Formula, Case, Method, Remark, ⁶⁷Zn quadrupolar coupling constant C_Q [MHz]
amorphous phase of In-Ga-Zn-O with 1:1:2 cation stoichiometry, "Zn atom (bonded to 4 O; 2.91 Å from the defect) at interstitial H (charge -1; as a hydroxyl; nearest metals Zn at 2.3 Å, Zn at 2.5 Å, Zn at 2.6 Å, In at 2.9 Å and Zn at 2.9 Å)", HSE06 on r2SCAN geometries, "such values missed their lab check; a learned potential made the glass; it may ionize in a larger cell; metals trap two of the electrons, and in HSE06 such forms are almost never as stable as charge +1; includes a lasting rearrangement of the glass", 19.3
amorphous InGaZnO4 of low density (4.75 g/cm³), "Zn atom (bonded to 4 O at 1.89 to 2.11 Å), defect-free, quenched sample 4", HSE06 on r2SCAN geometries, such values missed their lab check; a learned potential made the glass, -32.6